Computed values

an O vacancy near the interface of HfO2/SiO2 on Si(001) (model 2), 2.6 Å into the amorphous SiO2 from interface 1, the upper (001) face of Si against SiO2 by HISS (remark: one site in one model; shallow levels aren't counted) => stable charge across the gap of Si 0.00 e
V_O carrying 2 extra F atoms near the Si₄O₅N₂/Si(001) heterointerface, 1.5 Å deep in a-Si₄O₅N₂, measured from interface 1 by HSE06 (remark: one site in one model; shallow levels aren't counted) => stable charge across the gap of Si 0.00 e
S on Si's site with added H near the interface of SiO2 on Si(001), 4.0 Å into the Si from interface 1 by HSE06 (remark: one site in one model; shallow levels aren't counted) => stable charge across the gap of Si 1 e